First-principles data

With DFT (r2SCAN), we obtain for an additional indium atom in the amorphous Mo2C matrix (initially placed in the largest voids and relaxed, averaged over sites) (remark: not checked against measurements; a learned potential made the glass) a solution energy referenced to bulk In of 2.15 eV.
With DD-PBE0 on r2SCAN geometries, we obtain for an interstitial Au atom in amorphous hydrogenated silicon nitride, a-SiN:H, containing 20 at.% H (charge q = +2, EF − E_VBM = Eg/2, mean of the per-cell minimum-energy sites) (remark: not checked against measurements; the glass is a bond-switching model; an electronic state is unsure; charge or spin leaves the guest in some cells; the guest binds to a flaw of the glass in some cells) an incorporation energy relative to an isolated Au atom of 1.03 eV.
Calculations on interstitial Ru in Pd2Si in No. 189 with optB86b-vdW on r2SCAN geometries (remark: not checked against measurements; it pushes an atom of Pd off its site) yield a solution energy of Ru relative to bulk Ru of 1.12 eV.
With DFT (r2SCAN), we obtain for an extra Au atom in amorphous Si3N4 (charge +2, Fermi level at mid-gap, mean over cells' lowest sites) (remark: not checked against measurements; a learned potential made the glass; charge or spin leaves the guest in some cells; the guest binds to a flaw of the glass in some cells) a solution energy referenced to bulk Au of 4.28 eV and an incorporation energy relative to an isolated Au atom of 0.85 eV.
With RPBE on rescaled r2SCAN geometries, we obtain for O trapped at a vacancy of C in ZrC in No. 225 (oxygen absorbed from gaseous O2 at a site bordered by 6 Zr, counting the cost of creating the vacancy by moving one C to its elemental phase) (remark: not checked against measurements) an E_sol (no ZPE) of -3.98 eV and an energy of dissolution (r2SCAN ZPVE included) of -3.96 eV.
With PBEsol on r2SCAN geometries, we obtain for an extra Rh atom in amorphous La2O3 (charge +2, Fermi level at mid-gap, mean over cells' lowest sites) (remark: not checked against measurements; a learned potential made the glass; the glass settled further in some cells) a solution energy referenced to bulk Rh of 1.87 eV and an incorporation energy relative to an isolated Rh atom of -4.81 eV.
Calculations on an extra La atom in amorphous SnO2 (charge +3, Fermi level at mid-gap, mean over cells' lowest sites) with PBEsol on r2SCAN geometries (remark: not checked against measurements; a learned potential made the glass) yield a solution energy referenced to bulk La of -9.52 eV and an incorporation energy relative to an isolated La atom of -14.27 eV.
Calculations on an In substitutional on Si in RhSi in No. 62 with optB86b-vdW on r2SCAN geometries (remark: not checked against measurements) yield a defect formation energy of dissolved In, chemical potentials fixed by bulk In and bulk Si of 1.86 eV.
Calculations on In on N's site in HfN in Fm-3m with PBEsol on r2SCAN geometries (remark: not checked against measurements) yield a defect formation energy of dissolved In, chemical potentials set by bulk In and N2 of 11.04 eV.
With RPBE on r2SCAN geometries, we obtain for a Sc substitutional on Al in AlRh in No. 221 (rich limits from the elemental reference phases or the onset of spontaneous vacancy formation, neglecting secondary compound phases) (remark: not checked against measurements) a heat of solution of bulk scandium at the Rh-rich limit of -1.77 eV and a heat of solution of bulk scandium at the Al-rich limit of -0.18 eV.
With r2SCAN on rescaled RPBE geometries, we obtain for S trapped at a vacancy in Co in No. 194 (ferromagnetic host, sulfur adjacent to 12 cobalt atoms, counting the energy to form the vacancy, supplied by H2S giving off H2) (remark: not checked against measurements; this functional tends to overestimate metals' moments) an E_sol (no ZPE) of 0.71 eV and an E_sol incl. RPBE ZPE of 0.59 eV.
With optB86b-vdW on r2SCAN geometries, we obtain for an Au substitutional on C in Mo2C in No. 60 (rich limits from the elemental reference phases or the onset of spontaneous vacancy formation, neglecting secondary compound phases) (remark: not checked against measurements) a heat of solution of bulk gold at the Mo-rich limit of 6.15 eV and a heat of solution of bulk gold at the C-rich limit of 6.71 eV.
Calculations on Cr on Hf's site in HfB2 in P6/mmm (rich limits set by the pure elements or spontaneous vacancies, ignoring other compounds) with DFT (r2SCAN) (remark: not checked against measurements; may not be converged with the cell's size) yield a heat of solution of bulk chromium at the Hf-rich limit of 3.23 eV and a heat of solution of bulk chromium at the B-rich limit of 0.02 eV.
Calculations on interstitial B in NbC in No. 225 (energetically preferred site, surrounded by 3 C and 1 Nb, B chemical potential from rhombohedral α-B) with RPBE on rescaled r2SCAN geometries (remark: not checked against measurements; the defect's cell may have distorted, which slightly raises its energy) yield an E_sol (no ZPE) of 3.11 eV.
Calculations on interstitial C in Ta5N6 in No. 193 (most stable site: C substituting for N with the N atom pushed out, C with 1 N neighbours, N atoms relaxed off their lattice sites, relative to diamond) with DFT (r2SCAN) (remark: not checked against measurements; the real crystal is probably full of vacancies, unlike this ideal one) yield an E_sol (no ZPE) of 3.79 eV.
Calculations on a Bi substitutional on Al in Al2Cu in No. 140 with optB86b-vdW on r2SCAN geometries (remark: not checked against measurements) yield a defect formation energy of dissolved Bi, chemical potentials fixed by bulk Bi and bulk Al of 1.30 eV.
With PBEsol on r2SCAN geometries, we obtain for Os on Ti's site in TiSi2 in Cmcm (rich limits set by the pure elements or spontaneous vacancies, ignoring other compounds) (remark: not checked against measurements) a heat of solution of bulk osmium at the Ti-rich limit of 2.86 eV and a heat of solution of bulk osmium at the Si-rich limit of 0.85 eV.
Calculations on an In substitutional on N in NbN in No. 187 with PBEsol on r2SCAN geometries (remark: not checked against measurements) yield a defect formation energy of dissolved In, chemical potentials set by bulk In and N2 of 12.28 eV.
With DFT (r2SCAN), we obtain for K on Ti's site in Ti3SiC2 in P63/mmc (the lowest of the inequivalent sites) (remark: not checked against measurements) a defect formation energy of dissolved K, chemical potentials fixed by bulk K and bulk Ti of 5.98 eV.
With DFT (r2SCAN), we obtain for interstitial Al in HfC in No. 225 (remark: not checked against measurements) a solution energy of Al relative to bulk Al of 6.26 eV.
Calculations on Pt on Ti's site in TiSi in Pnma (rich limits set by the pure elements or spontaneous vacancies, ignoring other compounds) with DFT (r2SCAN) (remark: not checked against measurements) yield a heat of solution of bulk platinum at the Ti-rich limit of 2.00 eV and a heat of solution of bulk platinum at the Si-rich limit of 0.39 eV.
With HSE06 on r2SCAN geometries, we obtain for an interstitial W solute atom in hydrogenated amorphous silicon carbonitride SiCN:H (39% H) (charge q = +2, EF − E_VBM = Eg/2, mean of the per-cell minimum-energy sites) (remark: not checked against measurements; the glass is a bond-switching model; the glass settled further in some cells) an incorporation energy relative to an isolated W atom of -1.91 eV.
Calculations on an additional rhodium atom in the amorphous Ta2O5 matrix (charge q = +1, EF − E_VBM = Eg/2, mean of the per-cell minimum-energy sites) with r2SCAN+rVV10 on r2SCAN geometries (remark: not checked against measurements; a learned potential made the glass) yield a solution energy referenced to bulk Rh of 1.28 eV and an incorporation energy relative to an isolated Rh atom of -4.51 eV.
With r2SCAN+rVV10, we obtain for one H2O molecule in In2O3 glass (guest in the most stable position of one cell, its centre 2.3 Å from the nearest atom of the empty glass, nearest guest–host pair H–O at 1.50 Å) (remark: not checked against measurements; a learned potential made the glass; for the intact gas, which may also react with the glass; the energy may include a settling of the glass) a solution energy (relative to the free gas, negative if bound) of -1.27 eV and a zero-point energy correction to the solution energy of 0.10 eV.
Calculations on a Sb substitutional on N in Ti2N in No. 136 with DFT (r2SCAN) (remark: not checked against measurements) yield a defect formation energy of dissolved Sb, chemical potentials set by bulk Sb and N2 of 9.04 eV.
With r2SCAN+rVV10 on r2SCAN geometries, we obtain for an extra Co atom in amorphous GeSe (charge -1, Fermi level at mid-gap, mean over cells' lowest sites) (remark: not checked against measurements; a learned potential made the glass; charge or spin leaves the guest in some cells) a solution energy referenced to bulk Co of -0.06 eV and an incorporation energy relative to an isolated Co atom of -4.95 eV.
With optB86b-vdW on r2SCAN geometries, we obtain for Cd on C's site in Ti2CN in I41/amd (an ordered alloy) (remark: not checked against measurements) a defect formation energy of dissolved Cd, carbon chemical potential from diamond, Cd from its bulk of 7.32 eV.
Calculations on a Sc substitutional on W in WSi2 in No. 139 (rich limits from the elemental reference phases or the onset of spontaneous vacancy formation, neglecting secondary compound phases) with RPBE on r2SCAN geometries (remark: not checked against measurements; may not be converged with the cell's size) yield a heat of solution of bulk scandium at the W-rich limit of 0.84 eV and a heat of solution of bulk scandium at the Si-rich limit of -0.07 eV.
Calculations on an interstitial Ir solute atom in hydrogenated amorphous silicon carbonitride SiCN:H (21% H) (charge q = +2, EF − E_VBM = Eg/2, mean of the per-cell minimum-energy sites) with DD-PBE0 on r2SCAN geometries (remark: not checked against measurements; the glass is a bond-switching model; the guest binds to a flaw of the glass in some cells; the glass settled further in some cells; an electronic state is unsure) yield an incorporation energy relative to an isolated Ir atom of -5.13 eV.
Calculations on interstitial F in ZrB2 in P6/mmm (most stable site, F next to 3 Zr and 8 B, F taken from HF with release of H2) with r2SCAN+rVV10 on rescaled r2SCAN geometries (remark: not checked against measurements) yield an E_sol (no ZPE) of 5.38 eV and an energy of dissolution (r2SCAN ZPVE included) of 5.36 eV.
With PBEsol on r2SCAN geometries, we obtain for a Li substitutional on Ru in RuSi in No. 221 (remark: not checked against measurements) a defect formation energy of dissolved Li, chemical potentials fixed by bulk Li and bulk Ru of 1.69 eV.
Calculations on a Mg substitutional on Ti in AlTi2N in No. 194 with DFT (r2SCAN) (remark: not checked against measurements) yield a defect formation energy of dissolved Mg, chemical potentials fixed by bulk Mg and bulk Ti of 1.96 eV.